First-principles data

## Ga$_2$InN$_2$As (P3m1)
PBEsol results
frequency of the lowest Γ-point optical mode (negative values denote imaginary frequencies): 65.63 cm-1
phonon-induced electrical resistivity parallel to the basal plane at 300 K: 31.69 μΩ cm
phonon resistivity ρ$_{ph}$ parallel to c at T = 300 K: 86.36 μΩ cm
electron-phonon coupling parameter: 0.231
mean free path l$_e$ of conduction electrons at 300 K: 16.84 nm

## Hf$_2$Sn$_2$O (hafnium tin oxide) (P$\bar{3}$m1)
PBEsol results
frequency of the lowest Γ-point optical mode (negative values denote imaginary frequencies): 40.20 cm-1

## MgPt$_4$AgSb (magnesium platinum silver antimonide) (P4/mmm)
PBEsol results
frequency of the lowest Γ-point optical mode (negative values denote imaginary frequencies): 70.10 cm-1
phonon-induced electrical resistivity parallel to the basal plane at 300 K: 8.050 μΩ cm
phonon resistivity ρ$_{ph}$ parallel to c at T = 300 K: 6.558 μΩ cm
electron-phonon coupling parameter: 0.184
mean free path l$_e$ of conduction electrons at 300 K: 19.73 nm

## Sr$_2$Nb$_2$O$_7$ (strontium niobium oxide) (Cmc2$_1$)
PBEsol results
frequency of the lowest Γ-point optical mode (negative values denote imaginary frequencies): 51.30 cm-1
direction-averaged optical dielectric constant: 4.828
orientationally averaged refractive index in the long-wavelength limit: 2.197
measured: refractive index 2.17 (at 589 nm, greatest principal value)

## intermetallic Pd$_2$PtIn$_3$ (P$\bar{3}$m1)
PBEsol results
frequency of the lowest Γ-point optical mode (negative values denote imaginary frequencies): 45.89 cm-1

## L12 Ni$_3$Si, +2% uniaxial strain along [110], other dimensions held
HSE03 results
frequency of the lowest Γ-point optical mode (negative values denote imaginary frequencies): 185.0 cm-1

## Rb$_2$PtS$_2$ (rubidium platinum sulfide) (Immm), on the lattice of K2PtS2
PBEsol results
frequency of the lowest Γ-point optical mode (negative values denote imaginary frequencies): 64.86 cm-1
direction-averaged optical dielectric constant: 5.786
orientationally averaged refractive index in the long-wavelength limit: 2.405

## HfFeIrIn (F-43m)
HSE06 results
frequency of the lowest Γ-point optical mode (negative values denote imaginary frequencies): 164.9 cm-1